formula & system & method & remark & result \\
\hline
a free-standing (110) film of 6 cation layers cut from tetragonal (P42/nmc) HfO2 & indexed on a 3.6 × 3.6 × 5.2 Å cell, with 1 HCl taken up on each face per 26 Å² cell & r²SCAN+rVV10 & not checked against measurements; the film left that phase as it relaxed, and what it became depends on the search & cation sublattice layer spacing L1–L2 (L1 at the surface, both faces averaged) 2.602 Å; cation sublattice layer spacing L2–L3 (L1 at the surface, both faces averaged) 2.623 Å; cation sublattice layer spacing L3–L4 (L1 at the surface, both faces averaged) 2.619 Å \\
Gd-doped polar orthorhombic ZrO$_2$ (Pca2₁) with Gd on 6.25% of cation sites and charge-compensating vacancies on 1.56% of O sites & -1% biaxially strained (001) film, disorder represented by a single Zr$_{30}$Gd$_2$O$_{63}$ SQS, concerted polarization flip along the tetragonal pathway & LDA & not checked against measurements & ferroelectric switching energy barrier 23.5 meV per formula unit; energy of the switched state referenced to the as-built state, dopants staying on the same sites 17.8 meV per formula unit; ferroelectric polarization P$_s$ along c, half of the total reversal 2P_s 49.7 μC/cm² \\